Calculated properties

With G0W0@ωB97X-D3(BJ)//ωB97X-D3(BJ), we obtain for gaseous InF3(thf) (name: trifluoro(tetrahydrofuran)indium) (remark: not checked against measurements) a binding energy of occupied level 2 counted down from the HOMO, degenerate levels counted once of 13.1 eV, a binding energy of occupied level 3 counted down from the HOMO, degenerate levels counted once of 13.2 eV, a binding energy of occupied level 4 counted down from the HOMO, degenerate levels counted once of 13.4 eV, a binding energy of occupied level 5 counted down from the HOMO, degenerate levels counted once of 13.5 eV, a binding energy of occupied level 6 counted down from the HOMO, degenerate levels counted once of 14.0 eV and a binding energy of occupied level 7 counted down from the HOMO, degenerate levels counted once of 14.1 eV.
Calculations on gaseous AlH3(py) (name: trihydrido(pyridine)aluminium) with G0W0@ωB97X-D3(BJ)//ωB97X-D3(BJ) (remark: not checked against measurements) yield a binding energy of occupied level 2 counted down from the HOMO, degenerate levels counted once of 10.0 eV, a binding energy of occupied level 3 counted down from the HOMO, degenerate levels counted once of 10.8 eV, a binding energy of occupied level 4 counted down from the HOMO, degenerate levels counted once of 11.7 eV, a binding energy of occupied level 5 counted down from the HOMO, degenerate levels counted once of 11.8 eV, a binding energy of occupied level 6 counted down from the HOMO, degenerate levels counted once of 13.6 eV and a binding energy of occupied level 7 counted down from the HOMO, degenerate levels counted once of 14.1 eV.